The (110) surface of diamond cubic Si [Fd-3m] (5.8 Å film, hydrogen-capped) was studied in DFT (LDA), where its surface energy γ relative to the bulk crystal and gas-phase H2 equals -0.017 J/m². The (0001) surface of hexagonal-diamond Ge [P63/mmc] (6.6 Å film, hydrogen-capped) was studied in DFT (r2SCAN), where its surface energy γ relative to the bulk crystal and gas-phase H2 equals 0.273 J/m². The (110) surface of zinc-blende SiGe [F-43m] (17.8 Å film, hydrogen-capped) was studied in SevenNet-l3i5 (machine-learned potential), where its surface energy γ relative to the bulk crystal and gas-phase H2 equals 0.281 J/m². wurtzite silicon carbide (10-10) (13.4 Å film with H-terminated surfaces) was studied in WC (remark: doubtful: it includes the strain energy of another functional's geometry), where its surface energy γ relative to the bulk crystal and gas-phase H2 equals 0.003 J/m².